1. YAM (yttrium aluminum monoclinic): DFT (r2SCAN) D_calc 4.51 g/cc, energy above the convex hull of competing phases 20 meV atom⁻¹, E_coh 6.98 eV/atom; vs measured: density 4.497 g/cm³ (ceramic, 99.5% dense, spark plasma sintered at 1800 C, Archimedes)